Calculated properties

- Mg₂Ag₃In (space group C2/c): r²SCAN reflectivity at 450 nm 75 %, reflectivity at 550 nm 78 %, reflectivity at 633 nm 77 %, reflectivity at 650 nm 77 %
- La₄RhPd₃ (space group Pmm2): r²SCAN reflectivity at 450 nm 44 %, reflectivity at 550 nm 50 %, reflectivity at 633 nm 52 %, reflectivity at 650 nm 53 %
- Zr₂PtGa₂ (space group C2/m): r²SCAN reflectivity at 450 nm 44 %, reflectivity at 550 nm 49 %, reflectivity at 633 nm 51 %, reflectivity at 650 nm 51 %
- ordered NbW₁.₅Mo₀.₅ (space group Cmmm): r²SCAN reflectivity at 450 nm 55 %, reflectivity at 550 nm 56 %, reflectivity at 633 nm 60 %, reflectivity at 650 nm 61 %
- YZr₂Ag (space group P4mm): r²SCAN reflectivity at 450 nm 53 %, reflectivity at 550 nm 58 %, reflectivity at 633 nm 64 %, reflectivity at 650 nm 65 %
- PtSi₂ (space group Cmce): r²SCAN reflectivity at 450 nm 44 %, reflectivity at 550 nm 43 %, reflectivity at 633 nm 44 %, reflectivity at 650 nm 44 %
- Ca3RhCu (space group Pmmn): r²SCAN reflectivity at 450 nm 50 %, reflectivity at 550 nm 53 %, reflectivity at 633 nm 52 %, reflectivity at 650 nm 53 %
- SrCu₂P₂ (space group I4/mmm): r²SCAN reflectivity at 450 nm 43 %, reflectivity at 550 nm 45 %, reflectivity at 633 nm 43 %, reflectivity at 650 nm 43 %
- Na₂ZrSnSe₄ (space group P2/m): r2SCAN+rVV10 reflectivity at 450 nm 29 %, reflectivity at 550 nm 28 %, reflectivity at 633 nm 39 %, reflectivity at 650 nm 40 %
- TiPdCuZn (space group F4̄3m): r²SCAN reflectivity at 450 nm 36 %, reflectivity at 550 nm 44 %, reflectivity at 633 nm 50 %, reflectivity at 650 nm 51 %
- Ra₂AmIrO₆ (space group Fm3̄m): r²SCAN reflectivity at 450 nm 14 %, reflectivity at 550 nm 8 %, reflectivity at 633 nm 1 %, reflectivity at 650 nm 0.0 %
- La2AgAl (space group P4/mmm): r²SCAN reflectivity at 450 nm 53 %, reflectivity at 550 nm 63 %, reflectivity at 633 nm 64 %, reflectivity at 650 nm 64 %
- Sc₆PS₄ (space group Cmcm): r²SCAN reflectivity at 450 nm 32 %, reflectivity at 550 nm 48 %, reflectivity at 633 nm 55 %, reflectivity at 650 nm 55 %
- LiNb₄O₆ (space group Pmmm): r²SCAN reflectivity at 450 nm 37 %, reflectivity at 550 nm 41 %, reflectivity at 633 nm 42 %, reflectivity at 650 nm 41 %
- L12 Ag₃Au: r²SCAN reflectivity at 450 nm 74 %, reflectivity at 550 nm 88 %, reflectivity at 633 nm 95 %, reflectivity at 650 nm 95 %
- LaAgSn (space group Pnma): r²SCAN reflectivity at 450 nm 49 %, reflectivity at 550 nm 49 %, reflectivity at 633 nm 49 %, reflectivity at 650 nm 49 %
- Fe₃Rh₄ (space group I4/mmm): r²SCAN reflectivity at 450 nm 58 %, reflectivity at 550 nm 60 %, reflectivity at 633 nm 65 %, reflectivity at 650 nm 65 %
- Nb₃RhIr₂ (space group P4/mmm): r²SCAN reflectivity at 450 nm 61 %, reflectivity at 550 nm 59 %, reflectivity at 633 nm 55 %, reflectivity at 650 nm 54 %
- SrNiCuSi (space group P6̄m2): r²SCAN reflectivity at 450 nm 49 %, reflectivity at 550 nm 46 %, reflectivity at 633 nm 54 %, reflectivity at 650 nm 55 %
- SbSe (space group Imm2): r2SCAN+rVV10 reflectivity at 450 nm 53 %, reflectivity at 550 nm 44 %, reflectivity at 633 nm 42 %, reflectivity at 650 nm 42 %
- V₃Ru₃Rh₂ (space group Pmmm): r²SCAN reflectivity at 450 nm 69 %, reflectivity at 550 nm 67 %, reflectivity at 633 nm 66 %, reflectivity at 650 nm 66 %
- ScAu₂Al (space group Fm3̄m): r²SCAN reflectivity at 450 nm 40 %, reflectivity at 550 nm 56 %, reflectivity at 633 nm 66 %, reflectivity at 650 nm 68 %
- Sc₆InBi (space group P4/mmm): r²SCAN reflectivity at 450 nm 40 %, reflectivity at 550 nm 43 %, reflectivity at 633 nm 48 %, reflectivity at 650 nm 48 %
- inverse Heusler Mn₂CoSi: r²SCAN reflectivity at 450 nm 56 %, reflectivity at 550 nm 50 %, reflectivity at 633 nm 49 %, reflectivity at 650 nm 49 %